Computed values

| Compound | Symmetry | Theory | Remark | SnSi3–SnGe3 mixing energy (Cm endmembers as reference) [meV atom⁻¹] |
|---|---|---|---|---|
| ordered Sn0.25Si0.5Ge0.25 | Cm | SCAN | doubtful: it includes the strain energy of another functional's geometry | 14.22 |
| ordered Sn0.25Si0.125Ge0.625 | Cm | LDA | - | -0.256 |